{"formula": "FrNaSe", "sg": "P4/nmm", "xc": "DFT-r2SCAN", "static relative permittivity": 9}
{"formula": "MgCdZn4Se4STe", "sg": "P1, No. 1", "xc": "DFT-PBEsol", "static relative permittivity": 10}
{"formula": "K2SCl4", "sg": "I4/mmm, No. 139", "xc": "DFT-PBEsol", "static relative permittivity": 8}
{"formula": "Zn2HfSnO6", "sg": "R3", "xc": "DFT-PBEsol", "static relative permittivity": 18}
{"formula": "GaAl5P5As", "sg": "Cm, No. 8", "case": "biaxial ε_∥ = -2%, (001) plane", "xc": "DFT-PBEsol", "static relative permittivity": 11}
{"formula": "Mg2Sn2Se3Te", "sg": "Cm", "xc": "DFT-PBEsol", "remark": "doubtful", "static relative permittivity": 71}
{"formula": "K2TlTaSe4", "sg": "I-42m, No. 121", "case": "biaxial ε_∥ = -2.4%, (001) plane", "xc": "DFT-r2SCAN", "static relative permittivity": 13}
{"formula": "Ba2LaTaO6", "sg": "C2/m, No. 12", "case": "-3% biaxial (001) strain at constant perpendicular cell length", "xc": "r2SCAN+D3(BJ)", "static relative permittivity": 27, "measured": "unstrained Ba2LaTaO6 (phase not stated): static permittivity = 37.1 (ceramic, microwave frequency)"}
{"formula": "CsZn2BO3Cl2", "sg": "R32, No. 155", "xc": "r2SCAN+D3(BJ)", "static relative permittivity": 5}
{"formula": "CaOF", "sg": "C2/m, No. 12", "xc": "r2SCAN+D3(BJ)", "static relative permittivity": 7}
{"formula": "NaMgVO4", "sg": "Cmcm", "xc": "DFT-PBEsol", "static relative permittivity": 13}
{"formula": "AgCuAl2O4", "sg": "P-6m2, No. 187", "case": "biaxial ε_∥ = -3.6%, (0001) plane", "xc": "DFT-r2SCAN", "static relative permittivity": 10}
{"formula": "SrZnAsH", "sg": "P3m1", "xc": "DFT-PBEsol", "remark": "doubtful", "static relative permittivity": 17}
{"formula": "LaAlIn2O6", "sg": "R-3, No. 148", "xc": "DFT-PBEsol", "static relative permittivity": 14}
{"formula": "SiGe3N4", "sg": "Pm, No. 6", "xc": "DFT-r2SCAN", "static relative permittivity": 9}
{"formula": "LiAlTe2O8", "sg": "C2/m, No. 12", "case": "same cell size and shape as LiAlSe2O8", "xc": "r2SCAN+D3(BJ)", "static relative permittivity": 9}